| formula | symmetry | system | method | remark | result |
|---|---|---|---|---|---|
| Al3Sc | Pm-3m | L12 structure, in biaxial tension in (111), equal strains in the plane, free along its normal | r²SCAN | not checked against measurements; approximate; only a few wavevectors were tested | true stress at the first instability (by a soft phonon) 12.8 GPa; engineering biaxial strain at the first instability 10.7 % |
| cubic SiC | F-43m, No. 216 | compressive loading in the [110] direction, uniaxial stress state | r²SCAN | not checked against measurements; approximate; only a few wavevectors were tested | true stress at the first instability (an elastic one) 97.9 GPa; engineering compressive strain at the first instability 13.7 % |
| orthorhombic Rh2Si | Pnma, No. 62 | Co2Si structure with b < a < c, under uniaxial tensile stress in the [010] direction | r²SCAN | not checked against measurements; approximate; only a few wavevectors were tested | true stress at the first instability (by a soft phonon) 16.7 GPa; engineering tensile strain at the first instability 10.3 % |
| cubic AlP | F-43m, No. 216 | stretched along [100], otherwise unconstrained | r²SCAN | not checked against measurements; approximate; only a few wavevectors were tested | true stress at the first instability (by a soft phonon) 33.2 GPa; engineering tensile strain at the first instability 30.9 % |
| tetragonal ZrAl3 | I4/mmm, No. 139 | DO₂₃, stretched along [001] with transverse and shear stresses relaxed | r²SCAN | not checked against measurements; approximate; only a few wavevectors were tested | true stress at the first instability (by a soft phonon) 20.4 GPa; engineering tensile strain at the first instability 14.5 % |
| cubic Ru | Fm-3m, No. 225 | biaxial tension, εxx = εyy, σzz = 0, z ⊥ (110) | r²SCAN | not checked against measurements; approximate; only a few wavevectors were tested | true stress at the first instability (by a soft phonon) 18.0 GPa; engineering biaxial strain at the first instability 3.0 % |
| GeTe | R3m | polar rhombohedral structure, in biaxial tension in (10-10), equal strains in the plane, free along its normal | r²SCAN | not checked against measurements; approximate; only a few wavevectors were tested | true stress at the first instability (an elastic one) 1.95 GPa; engineering biaxial strain at the first instability 4.2 % |
| cubic Ni3Al | Pm-3m, No. 221 | L12, (111)[11-2] shear, remaining stress components relaxed to zero | PBEsol | not checked against measurements; approximate; only a few wavevectors were tested | true stress at the first instability (by a soft phonon) 4.13 GPa; engineering shear strain at the first instability 13.5 % |
| tetragonal TiAl | P4/mmm, No. 123 | L1_0 phase compressed along [001] with lateral and shear stresses relaxed | r²SCAN | not checked against measurements; approximate; only a few wavevectors were tested | true stress at the first instability (by a soft phonon) 9.24 GPa; engineering compressive strain at the first instability 10.8 % |